crystal & symmetry & system & functional & remark & defect formation energy [eV] \\
\hline
MgSn₂O₃ & #11 & neutral Va_Mg defect, relative to the pure elements, supercell of 24 atoms & PBE+D3(BJ) & doubtful & 4.41 \\
scandium orthoaluminate & #155 & neutral Va_Al defect, relative to the pure elements, supercell of 40 atoms & r2SCAN & - & 12.65 \\
ordered GeS₀.₅Se₁.₅ & - & neutral Va_Se defect (site 1 of 3) in a sheet, relative to the pure elements, supercell of 36 atoms & SevenNet-0 (machine-learned potential) & - & 0.17 \\
HfVN₂ & #187 & neutral Hᵢ defect, relative to the pure elements, supercell of 32 atoms & PBEsol & - & 0.46 \\
Si₃C & #115 & neutral Va_Si defect (next to 4 Si), 32-atom host supercell, Si-rich regime & r2SCAN & doubtful: it includes the strain energy of another functional's geometry & -0.46 \\
HfNbTi2O8 & Cmm2 & neutral O vacancy (site 1 of 4), 24-atom cell, from the pure elements & PBEsol & - & 6.34 \\
MgScAlO₄ & #160 & neutral Va_Mg defect, (0001) biaxial strain ε = +0.5% (indexed on the ordered crystal's axes), 28 atoms per cell, elemental reference states & PET-OMat-S (machine-learned potential) & - & 8.45 \\
Hf₄Al₂CN & #164 & neutral Va_N defect, relative to the pure elements, supercell of 32 atoms & PBEsol & - & 4.94 \\
ordered AlAs₀.₅P₀.₅ & #156 & neutral Va_Al defect (next to 3 As and 1 P), relative to the pure elements, supercell of 36 atoms & PBE+D3(BJ) & doubtful: it includes the strain energy of another functional's geometry & 4.18 \\
NaSbTe₂ & #166 & neutral Teᵢ defect, relative to the pure elements, supercell of 28 atoms & LAK & doubtful: it includes the strain energy of another functional's geometry & 2.50 \\
ordered Sb₂Te₂.₅Se₀.₅ & #1 & neutral Se_Sb defect (site 2 of 4), relative to the pure elements, supercell of 30 atoms & PBE+D3(BJ) & - & 1.05 \\
copper silver sulfide & #63 & neutral Va_Cu defect, relative to the pure elements, supercell of 24 atoms & PBEsol & - & 0.28 \\